- SnSSe, two-dimensional crystal: r2SCAN electron affinity 5.20 eV